{"formula": "4H-SiC", "case": "substitutional phosphorus on the silicon site neighboring a carbon interstitial, 4H polytype, charge 0, spin 1/2, on the hexagonal site of Si, about Cs symmetry, nucleus: C with 1 C at 1.40 Å, 1 P at 1.67 Å and 2 Si at 1.99 to 2.21 Å, part of the defect and with the most spin", "xc": "r²SCAN on HSE06 geometries", "remark": "in a test radical the isotropic part was over 25% off the all-electron value", "A_iso(¹³C) [MHz]": 74.3, "¹³C anisotropic hyperfine parameter b (A∥ = a + 2b) [MHz]": 47.5}